Simulation summary

Calculations on a (11$\bar{2}$0)-oriented surface of ordered LaP$_{0.5}$As$_{0.5}$ [R$\bar{3}$m] (4.3 Å thin film) with HSEsol (remark: doubtful: this k-mesh is coarse for a metal) yield an ionisation energy of 3.93 eV. Calculations on RuPt5Pd4 [P4/mmm] with r2SCAN+SOC (remark: doubtful: it includes the strain energy of another functional's geometry) yield an E$_f$ of -0.04 eV atom⁻¹. With HSE06, we obtain for Rh$_{\mathrm{Al}}$ in Cr3Si-type triniobium aluminide (site fraction 1/8) a D(E) averaged from about 0.4 eV below to about 0.4 eV above E$_F$ of 0.875 states/eV per atom. With MS1, we obtain for a (0001)-oriented surface of BiYO$_3$ [R$\bar{3}$] (4.9 Å thin film) (remark: doubtful: it includes the strain energy of another functional's geometry) a surface energy of 1.33 J m-2. With PBEsol, we obtain for In$_{\mathrm{P}}^{0}$ (site 1 of 2) in ordered In$_{0.5}$Ga$_{0.5}$P$_{0.75}$As$_{0.25}$ [Amm2] (pure-element reservoirs, 32-atom supercell) an energy of formation of 2.33 eV. Calculations on a (010)-oriented surface of Fe$_3$Si$_4$ [C2/m] (7.2 Å thin film) with r2SCAN yield an average nearest-neighbor distance ⟨d$_{NN}$⟩ of 2.330 Å, a film thickness (nucleus to nucleus) of 5.654 Å and a shortest interatomic contact of 2.282 Å. Calculations on Vac$_{\mathrm{Ge}}^{0}$ (site 11 of 14) in SnGe$_{14}$C [P3m1] (pure-element reservoirs, 48-atom supercell) with r2SCAN+SOC (remark: doubtful: it includes the strain energy of another functional's geometry) yield an energy of formation of 2.77 eV. With HSE06, we obtain for a neutral Cd vacancy (site 1 of 2) in MgCd2Zn4S7 [Cm] (28-atom cell) (remark: doubtful: the moment doesn't fit the electron count, so bands are partly filled on this k-mesh) a calculated largest gap near E$_F$ of 2.377 eV, a calculated E$_{gap}$ (HOMO-LUMO) of 0.000 eV, a net μ$_{spin}$ per cell of 1.501 μB and a largest local spin magnetic moment μ$_{spin}$ of 0.397 μB.